DFT results

crystal; case; method; net number of unpaired electrons at 0.5 Å; net number of unpaired electrons at 0.6 Å; net number of unpaired electrons at 0.7 Å; net number of unpaired electrons at 0.8 Å; net number of unpaired electrons at 0.9 Å; net number of unpaired electrons at 1 Å
isolated neutral Si–Pd atom pair; spin-polarized (unrestricted), lowest state found; scalar-relativistic r2SCAN; 2; 0.00; 2; 2; 2; 2